DFT results

With GGA-PBEsol, we obtain for the point defect O_N (site 3 of 6) in Ta5W2CN6 (space group P3m1) (16.7% O) an average DOS within approximately ±0.4 eV of the Fermi level of 0.322 states/eV per atom.

With r²SCAN, we obtain for Rb8K4As3P (space group Imm2) an enthalpy of mixing ΔH_mix from the P63/mmc end members Rb2KAs and Rb2KP of 0.626 meV/atom.

With r²SCAN, we obtain for Chevrel-phase Mo6TlS8 an average DOS within approximately ±0.4 eV of the Fermi level of 0.590 states/eV per atom.

With HSE06, we obtain for the point defect Sn_Ir in A15 Cr3Ir (1 in 8) an average DOS within approximately ±0.4 eV of the Fermi level of 0.754 states/eV per atom.